Compound & Symmetry & Case & Theory & Shear modulus [GPa] & Young's modulus (Y) [GPa] \\
\hline
Ag2O3 (disilver trioxide) & Fdd2, No. 43 & - & r2SCAN+rVV10 & 40 & 106 \\
AsIrTe & P213, No. 198 & - & r2SCAN meta-GGA & 102 & 250 \\
Sb2O5 (diantimony pentoxide) & C2/c, No. 15 & ISPIN = 1 & r2SCAN+U & 89.1 & 224 \\
CrAsO4 (chromium(III) arsenate) & P21/c, No. 14 & - & DFT (PBE) & 118 & 296 \\